Computed values

Crystal & Space group & Case & Theory & Remark & Result \\
\hline
Ru-Al compound Ru9Al & P-6m2, #187 & biaxial ε∥ = -1%, (11-20) plane & r²SCAN & - & density of states N(E) averaged over approximately EF ± 0.2 eV 0.751 states/eV per atom; strain energy 5.540 meV atom⁻¹; average of the two in-plane principal stresses (tension taken as positive) -6.501 GPa \\
V-Pd-In compound VPd6In & P4/mmm, #123 & - & r2SCAN+rVV10 & - & density of states N(E) averaged over approximately EF ± 0.2 eV 0.611 states/eV per atom; spin polarization around the Fermi energy 39.18 %; largest local spin magnetic moment μ_spin 1.459 μ_B \\
Ni-In compound Ni3In & Pm-3m, #221 & - & WC & - & density of states N(E) averaged over approximately EF ± 0.2 eV 1.172 states/eV per atom; ⟨vF⟩ 2.153 10⁵ m/s; spin polarization around the Fermi energy -31.10 %; largest local spin magnetic moment μ_spin 0.184 μ_B \\
Hf-Cd compound Hf5Cd3 & P4/mmm, #123 & - & N12 & - & density of states N(E) averaged over approximately EF ± 0.2 eV 0.674 states/eV per atom \\
titanium niobium phosphide (TiNb3P4) & Pmm2, #25 & - & r²SCAN & - & density of states N(E) averaged over approximately EF ± 0.2 eV 0.477 states/eV per atom; G_VRH 91.70 GPa; Young's modulus (Voigt–Reuss–Hill average) 226.8 GPa; ν_VRH 0.237; isotropic aggregate VP 6.593 km/s; speed of sound (shear waves, polycrystal) 3.872 km/s \\
Mg-Ta-Sc compound Mg2Ta2Sc & I4/mmm, #139 & - & MS2 & - & density of states N(E) averaged over approximately EF ± 0.2 eV 0.663 states/eV per atom \\
BaCu2Bi4 & Cmmm & - & optB88-vdW & doubtful & density of states N(E) averaged over approximately EF ± 0.2 eV 0.450 states/eV per atom \\
Pb2HgSnTeSe3 & Pm & - & r²SCAN & - & density of states N(E) averaged over approximately EF ± 0.2 eV 0.087 states/eV per atom \\
Nb6InGa & Pm-3 & +1.2% uniaxial strain along [111] & PBEsol & doubtful: the cells may differ in a second way, such as a distortion that only some of them made, so their differences needn't come from the stated change & density of states N(E) averaged over approximately EF ± 0.2 eV 1.351 states/eV per atom; strain energy -0.494 meV atom⁻¹ \\
Ni-Pt-Bi compound NiPtBi3 & P21/m, #11 & - & v2-sregTM & - & density of states N(E) averaged over approximately EF ± 0.2 eV 0.512 states/eV per atom \\
Ti2ZnN MAX phase & - & applied [0001]–[11-20] shear of +1.12% & r2SCAN+rVV10 & - & density of states N(E) averaged over approximately EF ± 0.2 eV 0.492 states/eV per atom \\
TaCo2B4 & Immm & - & PBEsol & - & density of states N(E) averaged over approximately EF ± 0.2 eV 0.273 states/eV per atom; G_VRH 207.7 GPa; Young's modulus (Voigt–Reuss–Hill average) 511.3 GPa; ν_VRH 0.231; isotropic aggregate VP 7.782 km/s; speed of sound (shear waves, polycrystal) 4.604 km/s \\
C49 hafnium digermanide & - & uniaxial [100] strain of +1.5% & PBEsol & - & density of states N(E) averaged over approximately EF ± 0.2 eV 0.275 states/eV per atom; strain energy 1.738 meV atom⁻¹; axial stress under uniaxial loading (tensile positive) 2.308 GPa \\
vanadium telluride (VTe3) & Cmcm, #63 & under 2 GPa & rev-vdW-DF2 & - & density of states N(E) averaged over approximately EF ± 0.2 eV 0.519 states/eV per atom \\
ZrSeTe & P3m1, #156 & biaxial ε∥ = +2.4%, (0001) plane & optB88-vdW & - & density of states N(E) averaged over approximately EF ± 0.2 eV 0.190 states/eV per atom \\
h-ditungsten trinitride & - & under 4.5 GPa & vdW-DF3-opt1 & - & density of states N(E) averaged over approximately EF ± 0.2 eV 0.394 states/eV per atom \\
hafnium molybdenum chromium nitride (HfMo2CrN4) & P3m1, #156 & - & r²SCAN & - & density of states N(E) averaged over approximately EF ± 0.2 eV 0.337 states/eV per atom; spin polarization around the Fermi energy 6.91 %; largest local spin magnetic moment μ_spin 2.638 μ_B \\
Ni2CuSn2 & P3m1 & on the lattice of Ni2AuSn2 & r²SCAN & - & density of states N(E) averaged over approximately EF ± 0.2 eV 0.356 states/eV per atom \\
Pt2Mo-type VNi2 & - & biaxial ε∥ = +1.2%, (001) plane & optB86b-vdW & - & density of states N(E) averaged over approximately EF ± 0.2 eV 0.901 states/eV per atom; ⟨vF⟩ 3.397 10⁵ m/s \\
iron cobalt germanide (Fe2CoGe) & F-43m, #216 & biaxial ε∥ = -2%, (110) plane & r²SCAN & - & density of states N(E) averaged over approximately EF ± 0.2 eV 0.628 states/eV per atom; ⟨vF⟩ 3.756 10⁵ m/s; spin polarization around the Fermi energy -33.92 %; largest local spin magnetic moment μ_spin 2.800 μ_B; strain energy 11.80 meV atom⁻¹; average of the two in-plane principal stresses (tension taken as positive) -8.402 GPa \\
SnHg2STe2 & P-3m1, #164 & - & HSE06 & - & density of states N(E) averaged over approximately EF ± 0.2 eV 0.231 states/eV per atom \\
IrGe2 & Fm-3m & - & BLYP & - & density of states N(E) averaged over approximately EF ± 0.2 eV 0.440 states/eV per atom; ⟨vF⟩ 6.962 10⁵ m/s; G_VRH 23.47 GPa; Young's modulus (Voigt–Reuss–Hill average) 65.81 GPa; elastic tensor component C11 142.2 GPa; elastic tensor component C12 96.64 GPa \\
Cu2ZnPbSe4 & I-42m & - & vdW-DF-cx & - & density of states N(E) averaged over approximately EF ± 0.2 eV 0.352 states/eV per atom \\
CaCuAsF & P4/nmm & +1% uniaxial strain along [100], other dimensions held & r²SCAN & - & density of states N(E) averaged over approximately EF ± 0.2 eV 0.395 states/eV per atom; strain energy 0.706 meV atom⁻¹; axial stress under uniaxial loading (tensile positive) 1.062 GPa \\
rubidium potassium arsenide (Rb2KAs) & P63/mmc, #194 & biaxial ε∥ = +1%, (0001) plane & LDA & - & density of states N(E) averaged over approximately EF ± 0.2 eV 0.806 states/eV per atom \\
calcium silver chloride (CaAgCl6) & R-3m, #166 & - & HSE06 & - & density of states N(E) averaged over approximately EF ± 0.2 eV 0.193 states/eV per atom \\
W-Mo compound WMo6 & C2/m, #12 & biaxially strained by +1.6% in the (001) plane, cell otherwise fixed & SG4 & - & density of states N(E) averaged over approximately EF ± 0.2 eV 0.631 states/eV per atom \\
lanthanum ruthenium chromium silicide (LaRuCrSi2) & I-4m2, #119 & - & PBEsol & - & density of states N(E) averaged over approximately EF ± 0.2 eV 0.510 states/eV per atom; spin polarization around the Fermi energy 24.75 %; largest local spin magnetic moment μ_spin 2.195 μ_B; E_MCA (positive: easy axis, negative: easy plane) -0.003 meV atom⁻¹; Ku -0.029 MJ/m³; orbital moment of the most magnetic element 0.010 μ_B \\
Sc-Ir-Co compound ScIrCo2 & P4/mmm, #123 & - & HSEsol & doubtful: a missing or small moment may come from starting with too little spin, or none & density of states N(E) averaged over approximately EF ± 0.2 eV 0.731 states/eV per atom; ⟨vF⟩ 4.595 10⁵ m/s \\
Au-Ag-Sn compound AuAg2Sn4 & C2/m, #12 & biaxial ε∥ = +3%, (001) plane & HSE12s & - & density of states N(E) averaged over approximately EF ± 0.2 eV 0.344 states/eV per atom \\
titanium molybdenum rhenium sulfide (TiMoReS6) & Cm, #8 & - & BEEF-vdW & - & density of states N(E) averaged over approximately EF ± 0.2 eV 0.195 states/eV per atom \\
TiMnAu6 & P4/mmm & - & BEEF-vdW & - & density of states N(E) averaged over approximately EF ± 0.2 eV 0.795 states/eV per atom; spin polarization around the Fermi energy 11.70 %; largest local spin magnetic moment μ_spin 4.235 μ_B \\